Calculated properties

r2SCAN predicts that antipolar orthorhombic (Pbca) HfO2 with Er on 12.5% of the cation sites and compensating vacancies on 3.12% of the O sites (stress-free, one quasi-random Hf28Er4O62 cell) (remark: not checked against measurements) has a pseudocubic lattice parameter, shortest axis of 5.052 Å, an intermediate edge length of the pseudocubic cell of 5.120 Å and a longest pseudocubic lattice constant of 5.252 Å.

DD-PBE0 on r²SCAN+rVV10 geometries gives TiO₂ (anatase, 8 f.u.) with Ga on 2 of the Ti sites and 2 H in interstitial positions (most favorable arrangement found, P21 symmetry, no external stress) (remark: not checked against measurements) a calculated electronic band gap of 3.68 eV.